1. Bi2VO4 (space group C2/c, No. 15): r²SCAN+U+rVV10 energy of formation -1.71 eV/atom